Calculated properties

## monoclinic HfO₂ (P2₁/c, monoclinic), Ba_Hf–V_O pair, charge -1, spin 1/2, on the O site with 3 Hf at a mean 2.08 Å, about C1 symmetry, nucleus: O with 4 Hf at 2.17 to 2.27 Å, 2.19 Å from the atom with the most spin
r2SCAN on HSE06 geometries results
remark: in a test radical the isotropic part was over 25% off the all-electron value
isotropic hyperfine parameter a for ¹⁷O: -30.2 MHz
uniaxial hyperfine constant b of the oxygen-17 nucleus (A∥ = a + 2b): -6.41 MHz